Within LDA, a neutral missing Sn atom (v_Sn) in SnGeSSe in R3m, #160 (28-atom supercell, elemental reference states) (remark: doubtful: it relaxed to a cell whose proportions differ from the given one's by over 8%) is found to have an energy of formation of 0.88 eV. Within rev-vdW-DF2, a neutral missing W atom (v_W) in TiWSi4 in F222, #22 (36-atom supercell, elemental reference states) (remark: doubtful: it includes the strain energy of another functional's geometry) is found to have an energy of formation of 2.35 eV. A neutral W-on-Mo antisite defect (W_Mo) in ordered W0.5Mo0.5S2 in P-3m1, #164 (48-atom supercell, elemental reference states) was studied in r²SCAN (remark: doubtful: it includes the strain energy of another functional's geometry), where its energy of formation equals 0.25 eV. Within SevenNet-l3i5 (machine-learned potential), a neutral Ca-on-Sb antisite defect (Ca_Sb) (site 1 of 3) in Ca2AuAgSb4 in P-4m2, #115 (32-atom supercell, elemental reference states) (remark: doubtful: it relaxed to a cell whose proportions differ from the given one's by over 8%) is found to have an energy of formation of -0.46 eV. Within SevenNet-l3i5 (machine-learned potential), a neutral Se-on-Te antisite defect (Se_Te) (site 6 of 7) in ordered WSe0.25Te1.75 in P3m1, #156 (36-atom supercell, elemental reference states) (remark: doubtful: it includes the strain energy of another functional's geometry) is found to have an energy of formation of -0.54 eV. Within r²SCAN, a neutral missing I atom (v_I) in CsGeBr2I in Pm, #6 (30-atom supercell, elemental reference states) (remark: doubtful: it includes the strain energy of another functional's geometry) is found to have an energy of formation of 2.32 eV. Within GGA-PBEsol, a neutral Si-on-Ge antisite defect (Si_Ge) in Sn2SiGeC4 in P-4m2, #115 (32-atom supercell, elemental reference states) is found to have an energy of formation of -1.12 eV. Neutral H in an interstitial position (H_i) in tetragonal diplatinum silicide (Si-rich case, periodic cell with 24 atoms) was studied in GGA-PBEsol, where its energy of formation equals 1.13 eV. A neutral missing Cu atom (v_Cu) in CuO (copper monoxide) in P4_2/mmc, #131 (O-rich case, periodic cell with 32 atoms) was studied in GGA-PBEsol, where its energy of formation equals 0.27 eV. A neutral missing Zn atom (v_Zn) (site 5 of 6) in Zn3S2Se in Cm, #8 (36-atom supercell, elemental reference states) was studied in r²SCAN (remark: doubtful: it includes the strain energy of another functional's geometry), where its energy of formation equals 4.05 eV. Within GGA-PBEsol, a neutral Cd-on-As antisite in Cd2AsI in R3m (28-atom cell, from the pure elements) is found to have an energy of formation of 1.63 eV. Within r²SCAN, a neutral missing Al atom (v_Al) (site 1 of 3) in LuAl3O6 in R3, #146 (40-atom supercell, elemental reference states) is found to have an energy of formation of 11.60 eV. Neutral Cu in an interstitial position (Cu_i) in rhombohedral germanium(II) selenide (Se-rich case, periodic cell with 32 atoms) was studied in PET-OMAD-S (machine-learned potential), where its energy of formation equals 0.98 eV. A neutral missing Mo atom (v_Mo) (next to 6 Te) in MoSeTe in P-6m2, #187 (24-atom supercell, elemental reference states) was studied in RPBE (remark: doubtful: it includes the strain energy of another functional's geometry), where its energy of formation equals 2.71 eV. Within GGA-PBEsol, a neutral missing F atom (v_F) in alpha-quartz beryllium difluoride in P3_121, #152 (Be-rich case, periodic cell with 27 atoms) (remark: doubtful: it includes the strain energy of another functional's geometry) is found to have an energy of formation of 2.23 eV. Within PET-OMat-S (machine-learned potential), a neutral missing N atom (v_N) (next to 3 Al and 1 Sc) in ordered Sc0.5Al0.5N in P3m1, #156 (36-atom supercell, elemental reference states) is found to have an energy of formation of 3.80 eV.